Computed values

Compound  Symmetry  Case  Functional  Remark  Result
intermetallic CoCu(100) slab  C2/m, monoclinic  slab thickness = 8.1 Å  r²SCAN  -  calculated band gap 0.00 eV
potassium molybdenum silver carbide (KMo$_{2}$AgC$_{2}$)  P$\bar{6}$m2, hexagonal  neutral Ag-site vacancy, calculated in a cell of 24 atoms  GGA-PBE  -  mean radial shift ⟨Δr⟩ of the defect's first neighbours (negative if inward) 0.056 angstrom; largest host-atom relaxation distance 0.265 angstrom
ordered Hf$_{0.25}$Ti$_{0.75}$N  Cmmm, orthorhombic  -  r²SCAN  -  volume 10.1 Å3/atom
niobium aluminum nitride (NbAlN$_{2}$)  P$\bar{3}$m1, trigonal  (11$\bar{2}$0) face, slab thickness = 7.2 Å  GGA-PBEsol  doubtful: it includes the strain energy of another functional's geometry  surface energy σ 2.90 J m⁻²
InGa4As5  Imm2  (100) surface, 6.2 Å film  GGA-PBE  -  IP 5.01 eV
ordered SnS$_{1.25}$Se$_{0.75}$  Pm, monoclinic  sheet, 1 layer thick  HSE06@PBE  doubtful  IP 6.60 eV
elpasolite Cs$_{2}$F$_{6}$InNa  -  substitutional Li on the Na site, sublattice concentration 1/4  WC  doubtful: it includes the strain energy of another functional's geometry  ΔE$_{sub}$ 0.15 eV
ordered W$_{0.5}$Mo$_{0.5}$N(100) slab  Imm2, orthorhombic  slab thickness = 7.2 Å  GGA-PBE  -  electronic DOS in a window of about ±0.2 eV centered on the Fermi energy 0.647 states/eV per atom
ordered Hf$_{0.5}$Ti$_{0.5}$C(11$\bar{2}$0) slab  R$\bar{3}$m, rhombohedral  slab thickness = 7.8 Å  DFT-LDA  -  surface energy σ 4.00 J m⁻²
NbW  Cmme  (010) surface, 6.9 Å film  GGA-PBE  -  surface energy σ 2.77 J m⁻²
ordered Mg$_{0.4}$Zn$_{0.6}$O  R3m, rhombohedral  substitutional F on the O site (site 4 of 5), sublattice concentration 1/15  PW91  doubtful: it includes the strain energy of another functional's geometry  ΔE$_{sub}$ 0.07 eV
intermetallic Fe$_{3}$Ni$_{2}$(001) slab  Immm, orthorhombic  slab thickness = 6.6 Å  GGA-PBEsol  -  magnetization M 1.89 μB per atom